Crystal	Functional	Remark	Result
TiAl(110) (P4/mmm)/MgSb2O6(100) (P42/mnm) junction	r²SCAN+rVV10	-	smallest cross-interface atomic separation 1.82 Å; interface dipole -2.03 eV
TiC(100) (Fm-3m)/MgSiAs2(101) (I-42d) junction	r²SCAN+rVV10	this method failed a lab check: work of separation	W_sep 0.88 J/m^2